Compound & Space group & Method & E$_{g}$(HSE06) − E$_{g}$(HSE06+SOC) [eV] \\
\hline
Th$_{3}$BSe$_{2}$ & C2/m, #12 & HSE06 with spin-orbit coupling & 0.00 \\